At the rVV10 level, 2H-MoTe2 in P63/mmc (+3.6% uniaxial strain along [1-100]) (remark: doubtful) shows a conduction-band effective mass of 0.61 mₑ.